Computed values

[HSE06 hybrid DFT] CdSn7O8 in Pmm2, ultrathin sheet, 1L (remark: doubtful): electron affinity = 3.60 eV
[HISS] Na2PtSe2 in Cmc21, (100) face, 7.4 Å thin film: electron affinity = 3.20 eV
[LAK] KNa2P in Fm-3m, (110) face, 7.6 Å thin film: electron affinity = 2.79 eV
[HSE06+D3(BJ)] Pd2GeO6 in C2/m, ultrathin sheet, 1L: electron affinity = 6.10 eV
[PBEsol+D3] Cd2ZnSe3 in P3m1, (11-20) face, 10.5 Å thin film: electron affinity = 4.38 eV
[r2SCAN+D3(BJ)-ATM] InGa3Al2P6 in C2, (100) face, 5.9 Å thin film: electron affinity = 4.95 eV
[DFT-LDA] Ag3AsS4 in Pmn21, (100) face, 11.6 Å thin film: electron affinity = 4.87 eV
[GGA-PBEsol] Hg2Zn3SeTe4 in R3m, (11-20) face, 6.5 Å thin film: electron affinity = 4.02 eV
[vdW-DF3-opt1] Rb2SnZn2Te4 in C2/m, (010) face, 8.9 Å thin film: electron affinity = 3.18 eV
[HSEsol] Po3Bi2 in R-3m, ultrathin sheet, 2L: electron affinity = 4.63 eV
[r2SCAN meta-GGA] SrMoO4 in Cmcm, (100) face, 7.6 Å thin film: electron affinity = 3.22 eV
[HISS] Cd5OS4 in I-4m2, (100) face, 4.1 Å thin film (remark: doubtful: the cells may differ in a second way, such as a distortion that only some of them made, so their differences needn't come from the stated change): electron affinity = 3.59 eV